RPBE//rev-vdW-DF2 gives *BBB → *B2 + *B on TaSi2(10-12) (Si-terminated) (remark: not checked against measurements; the surface itself rearranges) a reaction energy (each species adsorbed separately) of -0.03 eV.